Calculated properties

Compound	Space group	Functional	Result
BaCu5Ga2	Immm	r2SCAN	Ga quadrupolar coupling magnitude 27.7 MHz; Ga NQR frequency ν_NQR (highest line) 14.0 MHz
C8H12Ag2FeN4O2S2	P2_1/c	r2SCAN+rVV10	O quadrupolar coupling magnitude 10.5 MHz; O NQR frequency ν_NQR (highest line) 3.09 MHz; principal EFG component Vzz at the S site -20.7 ×10²¹ V/m²; EFG asymmetry (S) 0.45; S quadrupolar coupling magnitude 34.7 MHz; S NQR frequency ν_NQR (highest line) 17.9 MHz
K2Cu2USe4	C2/m	r2SCAN+rVV10	Cu quadrupolar coupling magnitude 6.78 MHz; Cu NQR frequency ν_NQR (highest line) 3.80 MHz
Rb2VCl5F	I4mm	r2SCAN+U+rVV10	V quadrupolar coupling magnitude 5.29 MHz; V NQR frequency ν_NQR (highest line) 1.13 MHz; principal EFG component Vzz at the F site 4.85 ×10²¹ V/m²; EFG asymmetry (F) 0.00
MgCu4Sb2	P4_2/mnm	r2SCAN	Cu quadrupolar coupling magnitude 7.72 MHz; Cu NQR frequency ν_NQR (highest line) 4.10 MHz; principal EFG component Vzz at the Sb site 14.1 ×10²¹ V/m²; EFG asymmetry (Sb) 0.60; Sb quadrupolar coupling magnitude 186 MHz; Sb NQR frequency ν_NQR (highest line) 52.5 MHz
BaPdIn2Si	I4mm	r2SCAN	Pd quadrupolar coupling magnitude 68.6 MHz; Pd NQR frequency ν_NQR (highest line) 20.6 MHz; principal EFG component Vzz at the In site 8.95 ×10²¹ V/m²; EFG asymmetry (In) 0.54; In quadrupolar coupling magnitude 167 MHz; In NQR frequency ν_NQR (highest line) 27.2 MHz
Ba3GeO	I4/mcm	r2SCAN+rVV10	O quadrupolar coupling magnitude 0.412 MHz; O NQR frequency ν_NQR (highest line) 0.124 MHz
CaLa2Pd3	P4/mmm	r2SCAN	La quadrupolar coupling magnitude 11.8 MHz; La NQR frequency ν_NQR (highest line) 2.53 MHz
TiTa3Mo4	P4/mmm	r2SCAN	Mo quadrupolar coupling magnitude 0.665 MHz; Mo NQR frequency ν_NQR (highest line) 0.180 MHz
Ca2GeI6	P-31m	r2SCAN+rVV10	Ge quadrupolar coupling magnitude 1.57 MHz; Ge NQR frequency ν_NQR (highest line) 0.262 MHz; principal EFG component Vzz at the I site 16.6 ×10²¹ V/m²; EFG asymmetry (I) 0.08; I quadrupolar coupling magnitude 276 MHz; I NQR frequency ν_NQR (highest line) 82.6 MHz
Zn2GeSiAs4	I-42m	r2SCAN	As quadrupolar coupling magnitude 152 MHz; As NQR frequency ν_NQR (highest line) 82.5 MHz
K2Cu2TeO6	C2/m	r2SCAN+U	Cu quadrupolar coupling magnitude 81.4 MHz; Cu NQR frequency ν_NQR (highest line) 40.9 MHz; principal EFG component Vzz at the Te site 11.6 ×10²¹ V/m²; EFG asymmetry (Te) 0.54
BaCaAu	P2_1/c	r2SCAN	Ca quadrupolar coupling magnitude 2.62 MHz; Ca NQR frequency ν_NQR (highest line) 0.559 MHz
EuMg5Bi2Sb2	P-3m1	r2SCAN+rVV10	Bi quadrupolar coupling magnitude 94.9 MHz; Bi NQR frequency ν_NQR (highest line) 15.8 MHz; principal EFG component Vzz at the Sb site 0.80 ×10²¹ V/m²; EFG asymmetry (Sb) 0.00; Sb quadrupolar coupling magnitude 10.6 MHz; Sb NQR frequency ν_NQR (highest line) 3.17 MHz
RbInAl2Br8	R-3	r2SCAN+rVV10	In quadrupolar coupling magnitude 2.45 MHz; In NQR frequency ν_NQR (highest line) 0.409 MHz; principal EFG component Vzz at the Al site -0.30 ×10²¹ V/m²; EFG asymmetry (Al) 0.00; Al quadrupolar coupling magnitude 1.06 MHz; Al NQR frequency ν_NQR (highest line) 0.318 MHz
Ba3MnTa4O15	P4/mbm	r2SCAN+U	Ta quadrupolar coupling magnitude 475 MHz; Ta NQR frequency ν_NQR (highest line) 99.1 MHz